Task: estimate the r2SCAN+rVV10 with HSE06 band edges result for a vertical WSTe/HfSeS heterostructure of monolayers (remark: unreliable, as it has next to no gap; this method failed a lab check: barrier for holes).
Answer: valence band offset (HfSeS relative to WSTe) -1.28 eV

Task: estimate the r2SCAN+rVV10 with HSE06 band edges result for a vertical indium monoselenide/zirconium nitride chloride heterostructure of monolayers (remark: this method failed a lab check: barrier for holes).
Answer: valence band offset (ZrNCl relative to InSe) -0.951 eV

Q: What does r2SCAN+rVV10 with HSE06 band edges give for a vertical palladium diselenide/molybdenum trioxide heterostructure of monolayers (remark: unreliable, as it has next to no gap; this method failed a lab check: barrier for holes)?
A: The valence band offset (MoO3 relative to PdSe2) is -2.23 eV.

Task: estimate the r2SCAN+rVV10 with HSE06 band edges result for a vertical magnesium chloride/antimonene heterostructure of monolayers (remark: this method failed a lab check: barrier for holes).
Answer: valence band offset (antimonene relative to MgCl2) 4.33 eV

Q: What does r2SCAN+rVV10 with HSE06 band edges give for a vertical germanium selenide/hafnium nitride iodide heterostructure of monolayers (remark: this method failed a lab check: barrier for holes)?
A: The valence band offset (HfNI relative to GeSe) is -0.271 eV.

Q: What does r2SCAN+rVV10 with HSE06 band edges give for WTeS on Cu2WS4 (remark: this method failed a lab check: barrier for holes)?
A: The valence band offset (Cu2WS4 relative to WTeS) is -0.297 eV.

Task: estimate the r2SCAN+rVV10 with HSE06 band edges result for a vertical scandium oxybromide/antimonene heterostructure of monolayers (remark: this method failed a lab check: barrier for holes).
Answer: valence band offset (antimonene relative to ScOBr) 3.25 eV

Q: What does r2SCAN+rVV10 with HSE06 band edges give for a vertical MoSSe/Mo0.25W0.75Se2 heterostructure of monolayers (remark: this method failed a lab check: barrier for holes)?
A: The valence band offset (Mo0.25W0.75Se2 relative to MoSSe) is 0.253 eV.

Q: What does r2SCAN+rVV10 with HSE06 band edges give for a vertical platinum diselenide/PtSSe heterostructure of monolayers (remark: this method failed a lab check: barrier for holes)?
A: The valence band offset (PtSSe relative to PtSe2) is -0.164 eV.

Task: estimate the r2SCAN+rVV10 with HSE06 band edges result for Mo0.75W0.25Se2 on WSTe (remark: this method failed a lab check: barrier for holes).
Answer: valence band offset (WSTe relative to Mo0.75W0.25Se2) 0.824 eV

Q: What does r2SCAN+rVV10 with HSE06 band edges give for a vertical WSi2N4/zirconium nitride chloride heterostructure of monolayers (remark: this method failed a lab check: barrier for holes)?
A: The valence band offset (ZrNCl relative to WSi2N4) is -1.77 eV.

Q: What does r2SCAN+rVV10 with HSE06 band edges give for a vertical MoSTe/gallium germanium telluride heterostructure of monolayers (remark: this method failed a lab check: barrier for holes)?
A: The valence band offset (GaGeTe relative to MoSTe) is -0.550 eV.